cubic ordered Sr₀.₇₅Ca₀.₂₅O (space group Pm-3m) by r2SCAN meta-GGA => enthalpy of formation -3.00 eV per atom
Zr4Fe2Ni2Bi3Sb (space group C2) by DFT (PBEsol) => enthalpy of formation -0.51 eV per atom
monoclinic Be1 Hg4 Se5 Te1 Zn1 (space group Cm) by SevenNet-0 (machine-learned potential) => enthalpy of formation -0.35 eV per atom
tetragonal Al1 La2 Mg1 (space group P4/mmm) by DFT-LDA => enthalpy of formation -0.21 eV per atom
tetragonal Au1 Ca4 Ga1 (space group P4/mmm) by DFT (PBEsol) => enthalpy of formation -0.44 eV per atom
SrLuCuS3 (space group Cmcm) by DFT-LDA => enthalpy of formation -1.84 eV per atom
tetragonal Ca1 Pt2 Zr2 (space group I4/mmm) by DFT (PBEsol) => enthalpy of formation -0.81 eV per atom
trigonal Au2 Ba1 La1 Sn2 (space group P-3m1) by DFT (PBEsol) => enthalpy of formation -0.81 eV per atom